First-principles data

formula  case  theory  remark  result
gaseous TiCl4  10 Pa in 100 Pa of N2  unimolecular rate theory on ωB97M(2)//PBE0-D3(BJ)  the same calculation in ωB97M-V missed its lab check on main-group rates  upper bound on the total one-step unimolecular decomposition rate constant, as log10(k/s⁻¹), at 100 °C -35.6; upper bound on the total one-step unimolecular decomposition rate constant, as log10(k/s⁻¹), at 200 °C -24.8; upper bound on the total one-step unimolecular decomposition rate constant, as log10(k/s⁻¹), at 300 °C -17.9; upper bound on the total one-step unimolecular decomposition rate constant, as log10(k/s⁻¹), at 400 °C -13.2
gaseous Al(CH3)I2  10 Pa in 100 Pa of N2  unimolecular rate theory on ωB97M(2)//PBE0-D3(BJ)  the same calculation in ωB97M-V missed its lab check on main-group rates  upper bound on the total one-step unimolecular decomposition rate constant, as log10(k/s⁻¹), at 100 °C -29.2; upper bound on the total one-step unimolecular decomposition rate constant, as log10(k/s⁻¹), at 200 °C -19.4; upper bound on the total one-step unimolecular decomposition rate constant, as log10(k/s⁻¹), at 300 °C -13.1; upper bound on the total one-step unimolecular decomposition rate constant, as log10(k/s⁻¹), at 400 °C -8.9; temperature at which the upper bound on the total single-step unimolecular decomposition rate constant reaches 0.01 s⁻¹ 690 °C